We ran PET-OMat-S (machine-learned potential) on a 2D sheet of PtSnSSe3 and found that its mixing enthalpy ΔH_mix with respect to Pt2SSe3 and Sn2SSe3 in the same 2D structure is -11 meV atom⁻¹.

When a 2D sheet of PtSn3S2Se6 is calculated with HSE03 (remark: doubtful: it includes the strain energy of another functional's geometry), the mixing enthalpy ΔH_mix with respect to Pt2SSe3 and Sn2SSe3 in the same 2D structure is -13 meV atom⁻¹.